Computed values

Calculations on monoclinic CoMgO2 [P21/m, monoclinic] (at T = 600 K) with r2SCAN+U yield a median mean free path Λ of thermal energy carriers of 23 nm, a median group speed of heat-conducting phonon modes of 4.2 km/s and a median lifetime of heat-carrying phonons of 5.1 ps. With DFT-r2SCAN, we obtain for monoclinic CdCu2SiTeSe3 [Cm, monoclinic] a maximum longitudinal piezoelectric stress coefficient of 0.16 C/m², a longitudinal piezoelectric d constant maximised over direction of 2.5 pC/N, a largest shear piezoelectric strain coefficient of 4.4 pC/N, a magnitude of the hydrostatic piezoelectric coefficient dh of 0.5 pC/N, a highest longitudinal piezoelectric coefficient g of 24.5 mV m/N and a maximum piezoelectric coupling k² for the thickness mode of 0.2 %. Calculations on monoclinic ordered Cd0.5Zn0.5Te [Cm, monoclinic] with r2SCAN and r2SCAN+rVV10 yield a highest polar LO phonon frequency of 196 cm-1. Calculations on orthorhombic SnAlCuS4 [Imma, orthorhombic] with DFT-r2SCAN yield an upper limit of the phonon spectrum of 422 cm-1, a highest LO phonon frequency at Γ of 419 cm-1, an average phonon frequency ⟨ω⟩ of 230 cm-1, a Debye temperature from the mean phonon frequency of 441 K, a maximum phonon gap width Δω_max of 0 cm-1 and a zero-point vibrational energy (ZPVE) of 42.7 meV atom⁻¹. With HSE06+SOC, we obtain for mobile holes (h⁺) in monoclinic WYN3 [C2/c, monoclinic] a Seebeck coefficient (1e+18 cm⁻³ doping, 900 K) of 720 uV/K, a Seebeck coefficient (1e+19 cm⁻³ doping, 900 K) of 522 uV/K, a Seebeck coefficient (1e+20 cm⁻³ doping, 900 K) of 328 uV/K and a Seebeck coefficient (1e+21 cm⁻³ doping, 900 K) of 166 uV/K. With HSE06+SOC, we obtain for free carriers (electrons) in tetragonal Pd4Zr2HfSb4 [I-42m, tetragonal] a peak thermoelectric power factor per relaxation time at 300 K for a thermopower magnitude of 100 μV/K or more of 8.4 ×10¹⁰ W/(m K² s). With r2SCAN+U and HSE06, we obtain for orthorhombic TiCr3La3BaO12 [Pmmm, orthorhombic] (remark: has imaginary modes) an ion-clamped dielectric constant of 5.19, a refractive index (RI) of 2.28, a linear birefringence of 0.020, a below-gap reflectance of 0.152, an αe of 33.2 Å³ per formula unit and a highest polar LO phonon frequency of 760 cm-1. Calculations on monoclinic V2MnAgO7 [C2, monoclinic] with r2SCAN+U and HSE06 yield a maximum effective transverse piezoelectric coefficient e31,f of 1.48 C/m². With HSE06+SOC, we obtain for monoclinic RhSbS4 [C2/m, monoclinic] an undoped conductivity σ divided by scattering time τ at 900 K of 0.00036 ×10¹⁸ per Ω m s. With r2SCAN+rVV10, we obtain for monoclinic TaS4 [C2/c, monoclinic] (at T = 300 K) a frequency at which the normalised accumulated lattice thermal conductivity for 100 nm crystallites reaches 50% of 54 cm-1 and a frequency at which the normalised accumulated lattice thermal conductivity for 100 nm crystallites reaches 90% of 114 cm-1. With r2SCAN+U, we obtain for rhombohedral Nb3TiO6 [R-3, rhombohedral] (at T = 300 K) a wavenumber below which vibrational modes carry 50% of the heat current of 64 cm-1 and a wavenumber below which vibrational modes carry 90% of the heat current of 125 cm-1. With HSE06+SOC, we obtain for holes in GaGeAsS [P3m1] a Seebeck coefficient (1e+18 cm⁻³ doping, 900 K) of 588 uV/K, a Seebeck coefficient (1e+19 cm⁻³ doping, 900 K) of 391 uV/K, a Seebeck coefficient (1e+20 cm⁻³ doping, 900 K) of 202 uV/K and a Seebeck coefficient (1e+21 cm⁻³ doping, 900 K) of 74 uV/K. Calculations on rhombohedral lanthanum iron borate [R32, rhombohedral] (at T = 600 K) with r2SCAN+U yield a frequency at which the normalised accumulated lattice thermal conductivity for 100 nm crystallites reaches 50% of 99 cm-1 and a frequency at which the normalised accumulated lattice thermal conductivity for 100 nm crystallites reaches 90% of 267 cm-1. Calculations on trigonal HfSc2Ag2S6 [P-31m, trigonal] with DFT-r2SCAN yield a centre of the most intense infrared absorption band of 222 cm-1, an intensity of the strongest IR band of 4184 km/mol, a sum of IR intensities of 6697 km/mol and a highest polar LO phonon frequency of 365 cm-1. Calculations on holes in Zn3Ta2O8 [C2/c] with r2SCAN+SOC (remark: The holes are so heavy that they may hop rather than move in bands, which the calculation assumes) yield a Seebeck coefficient (1e+18 cm⁻³ doping, 600 K) of 817 uV/K, a Seebeck coefficient (1e+19 cm⁻³ doping, 600 K) of 619 uV/K, a Seebeck coefficient (1e+20 cm⁻³ doping, 600 K) of 420 uV/K and a Seebeck coefficient (1e+21 cm⁻³ doping, 600 K) of 222 uV/K. Calculations on monoclinic PtCuS4 [C2/c, monoclinic] with r2SCAN+rVV10 (remark: may be too low, without LO-TO splitting) yield an upper limit of the phonon spectrum of 478 cm-1. With DFT-r2SCAN, we obtain for Cu2ZnSnS4 [I-4] a centre of the most intense infrared absorption band of 248 cm-1, an intensity of the strongest IR band of 498 km/mol, a sum of IR intensities of 1754 km/mol and a highest polar LO phonon frequency of 358 cm-1. Calculations on electrons in MgCdSi2P4 [I-4] with r2SCAN+SOC yield a peak thermoelectric power factor per relaxation time at 300 K for a thermopower magnitude of 100 μV/K or more of 2.7 ×10¹⁰ W/(m K² s) and a peak thermoelectric power factor per relaxation time at 600 K for a thermopower magnitude of 100 μV/K or more of 22 ×10¹⁰ W/(m K² s). Calculations on Sr3AsN [Pm-3m] with r2SCAN+rVV10 (remark: has imaginary modes; without LO-TO splitting) yield a top zone-centre optical mode of 281 cm-1. Calculations on trigonal ordered Ba0.5Sr0.5ZnOTe [P3m1, trigonal] with DFT-r2SCAN yield a highest polar LO phonon frequency of 584 cm-1. With DFT-r2SCAN, we obtain for In2Ga4O9 [P-3c1] (at 600 K) a percentage ratio of third-order to harmonic forces under classical thermal sampling of 19, a 100 × τ_4ph⁻¹/τ_total⁻¹ for heat-carrying modes of 12 and a Wigner coherence term as a percentage of total κL of 25. With HSE06+SOC, we obtain for mobile holes (h⁺) in orthorhombic CaSr2As2 [Ibam, orthorhombic] a Seebeck coefficient (1e+18 cm⁻³ doping, 300 K) of 480 uV/K, a Seebeck coefficient (1e+19 cm⁻³ doping, 300 K) of 286 uV/K, a Seebeck coefficient (1e+20 cm⁻³ doping, 300 K) of 122 uV/K and a Seebeck coefficient (1e+21 cm⁻³ doping, 300 K) of 59 uV/K. With DFT-r2SCAN, we obtain for orthorhombic Ga2PtCa [Cmcm, orthorhombic] a phonon free energy at 50 K of 25 meV atom⁻¹, a phonon free energy at 100 K of 20 meV atom⁻¹, a phonon free energy at 200 K of -3 meV atom⁻¹, a phonon free energy at 298 K of -37 meV atom⁻¹, a phonon free energy at 600 K of -185 meV atom⁻¹ and a phonon free energy at 1000 K of -441 meV atom⁻¹. With r2SCAN+SOC, we obtain for monoclinic Al2GaSb3 [Cc, monoclinic] (remark: The undoped crystal's own electrons and holes change the coefficient by 10 μV/K or more up to 10¹⁸ per cm³ at 900 K, and the second set's often at heavier doping and lower temperature too. Those values hang on the gap, and on giving electrons and holes the same relaxation time. r2SCAN usually makes a gap too narrow. HSE06 gives these bands a gap of 1.35 eV) a Seebeck coefficient along the maximum-conductivity direction at zero doping and T = 600 K of -307 uV/K, a Seebeck coefficient along the maximum-conductivity direction at zero doping and T = 900 K of -216 uV/K, a Seebeck coefficient S of the undoped material at 600 K along the axis of second-highest conductivity of -76 uV/K, a Seebeck coefficient S of the undoped material at 900 K along the axis of second-highest conductivity of -67 uV/K, a 600 K undoped thermopower along the axis of third-highest σ of -109 uV/K and a 900 K undoped thermopower along the axis of third-highest σ of -62 uV/K.